Computed values

According to rev-vdW-DF2//r2SCAN+rVV10, the etch step (*Ge)2(*GeH)Ge• + FNO(g) → (*Ge)2(*GeH)GeF + NO(g) (the dangling bond taking F from FNO) on (2×1) Ge(100) with one hydrogen atom chemisorbed on each atom of the surface dimers (computational cell spanning 1.28 nm² in the surface plane) (remark: not checked against measurements) has a reaction energy (from the separated reactants to the separated products) of -1.62 eV, a reaction energy (from the separated reactants to the adsorbed products, before desorption) of -1.89 eV and a desorption energy of the gaseous product of 0.27 eV.
According to rev-vdW-DF2//r2SCAN+rVV10, the etch step (*O)2SiF2 + HF(g) + NH3(g) → (*O)SiF3 + *OH + NH3(g) (HF breaking the Si-O back bond, with NH3 as the proton's relay) on OH-terminated a-SiO2, 4.1 OH/nm² (initial Si site coordination: 2 F at 1.58/1.58 Å + 2 O at 1.59/1.61 Å, A_cell = 1.45 nm²) (remark: not checked against measurements; one patch of a glass that a learned potential made; one site of one small amorphous model; the product is barely a minimum; the reference surface relaxed to a lower form; the surface is metastable, as it has a lower form) has a reaction energy (from the separated reactants to the adsorbed products, before desorption) of -1.07 eV.
According to RPBE//r2SCAN+rVV10, the etch step *IrO2 + *O → IrO3(g) (the Ir is an adatom, and takes O from the terrace) on Ir(111) with 8.8×10¹⁴ cm⁻² O adsorbed on the terrace (simulation cell with a 1.02 nm² cross-section parallel to the surface) (remark: not checked against measurements; its electronic state is in doubt) has a reaction energy (to the adsorbed products, before desorption) of -0.37 eV and a reaction energy (to the adsorbed product in its lowest form found) of -0.69 eV.
According to optB88-vdW//rev-vdW-DF2, the reaction of adsorbed Al(CH3)3 with adsorbed ZrBr4 to adsorbed Al(CH3)3Br and adsorbed ZrBr3 on Al-terminated D0₂₃-ZrAl3(110) (remark: this method puts whole depositions too far uphill) has a reaction energy (each species adsorbed separately) of 0.91 eV.